First-principles data

We ran hybrid DFT (HSE06) on Tc on Hf's site in monoclinic HfO2 [P21/c] (charge -1, spin 1, about C1 symmetry, nucleus: Hf with 7 O at 2.04 to 2.25 Å, 3.39 Å from the atom with the most spin) (remark: hardly checked against measurements for such a metal; the isotropic part lacks core polarization) and found that its ¹⁷⁷Hf isotropic hyperfine parameter a_iso is 5.38 MHz and its ¹⁷⁷Hf anisotropic hyperfine parameter b (A∥ = a + 2b) is 0.26 MHz.